formula, space group, theory, result
Ni8Ge2B3, Pmmn, r2SCAN+rVV10, net magnetic moment μ 0.00 μB per atom
MnP-type iridium monosilicide, -, GGA-PBEsol, frequency increase Δω of the highest Raman mode on a linear contraction of 1% 30.0 cm⁻¹
Sc3MoN4 (scandium molybdenum nitride), I-43m, r²SCAN, net magnetic moment μ 0.00 μB per atom
NiAs-type platinum monobismuthide, P6_3/mmc, r²SCAN, shear modulus G 32 GPa; elastic modulus (E) 88 GPa